Calculated properties

Task: estimate the HSE12s result for Al3 As3 In1 P1 in Pmm2 (at 4 GPa).
Answer: calculated energy gap 1.81 eV